Simulation summary

| crystal | space group | case | method | mean U by linear response in r2SCAN [eV] | mean V to the ligands by linear response in r2SCAN [eV] |
|---|---|---|---|---|---|
| NaVSe2 | R-3m | element: V | r2SCAN+U+V | 5.33 | 0.34 |